Calculated properties

Q: What does r²SCAN+rVV10 give for MnSc2HfSe6 [C2/m, #12]?
A: The magnetic moment per atom is 0.00 μB per atom.

Q: What does r²SCAN+rVV10 give for Co2FeRuS5 [I-4]?
A: The magnetic moment per atom is 0.03 μB per atom.

Q: What does r²SCAN+U give for Ni2WO5 [P-1]?
A: The magnetic moment per atom is 0.00 μB per atom.

Q: What does r²SCAN give for W4Fe2Ge [Cmmm, #65] (remark: the magnetic order is undecided)?
A: The magnetic moment per atom is 0.75 μB per atom.

Task: estimate the r²SCAN result for CdBeO2 [P21/c, #14].
Answer: magnetic moment per atom 0.00 μB per atom

Q: What does r²SCAN give for Y3AlN4 [Cmcm, #63]?
A: The magnetic moment per atom is 0.00 μB per atom.

Q: What does r²SCAN give for TiCrRuSi [F-43m]?
A: The magnetic moment per atom is 0.50 μB per atom.

Q: What does r²SCAN give for Al2Hf3N5 [R3m, #160]?
A: The magnetic moment per atom is 0.00 μB per atom.

Q: What does r²SCAN+rVV10 give for CuNbO3(CO2) [P4mm, #99]?
A: The magnetic moment per atom is 0.00 μB per atom.

Task: estimate the r²SCAN result for CaNi3Se4 [Imm2].
Answer: magnetic moment per atom 0.00 μB per atom

Task: estimate the r²SCAN+rVV10 result for AlSnTaO6 [P-421m, #113].
Answer: magnetic moment per atom 0.00 μB per atom

Q: What does r²SCAN give for Ti7B3 [C2/m]?
A: The magnetic moment per atom is 0.00 μB per atom.

Task: estimate the r²SCAN result for FeGa [P4/mmm, #123].
Answer: magnetic moment per atom 0.00 μB per atom

Task: estimate the r²SCAN result for PdNbO4 [Pnna, #52].
Answer: magnetic moment per atom 0.00 μB per atom

Q: What does r²SCAN give for K3MnGa2O6(OH)4 [P1, #1]?
A: The magnetic moment per atom is 0.00 μB per atom.

Q: What does r²SCAN+rVV10 give for Gd2SnO4 [P21/c]?
A: The magnetic moment per atom is 0.00 μB per atom.